Computed values

Task: estimate the LDA result for As substituting for S in BaIn2S2Se2 [Cccm] (1 in 8).
Answer: net spin moment of the cell 1.001 μB and largest spin moment on one atom 0.316 μB

Task: estimate the HSE06 result for a substitutional Al impurity at the Ge site (AlGe) (site 2 of 2) in ordered Sn0.25Ge0.5Si0.25Se2 [P2, no. 3] (1 in 8) (remark: doubtful: the k-mesh, or the interpolation on it, may be too coarse).
Answer: calculated widest gap near the Fermi level 2.284 eV

Task: estimate the PBEsol result for PtNi3B2 [Fmm2, no. 42].
Answer: density of states within about 0.4 eV of the Fermi level 0.602 states/eV per atom

Task: estimate the r²SCAN result for Sn4S2OSe3Te2 [Pm, no. 6] (remark: doubtful: it includes the strain energy of another functional's geometry).
Answer: formation energy -0.40 eV/atom